Q: What does r²SCAN give for Te2Se (P-3m1, No. 164) (remark: doubtful: it includes the strain energy of another functional's geometry)?
A: The relative energy vs. the P63mc polymorph is 41.92 meV atom⁻¹.